Computed values

Crystal  Case  Method  Remark  Energy of segregation from the same kind of site in bulk NiAl to the most stable site (negative if bound) [eV]
interstitial B at the Σ5 (210)[001] symmetric tilt grain boundary in CsCl-type NiAl  1.36 solute atoms per nm²  DFT (PBEsol)  not checked against measurements  -3.13